HISS+SOC gives the (100) surface of MgCd2Hg2S5 (I-4m2) (8.3 Å film) a calculated direct band gap of 2.681 eV.
HSE06 predicts that the (110) face of strontium palladium telluride (SrPdTe) (I4₁md) (film 9.4 angstroms in thickness) has a calculated direct band gap of 1.097 eV.
HISS predicts that a (110)-oriented film of calcium tin oxide (CaSnO₃) (≈12-Å-thick layer, indices in the ordered crystal's lattice basis) has a calculated direct band gap of 3.897 eV.
HSE06 predicts that the (010) surface of InGa2Al2P5 (Cm) (5.9 Å film) has a calculated direct band gap of 1.441 eV.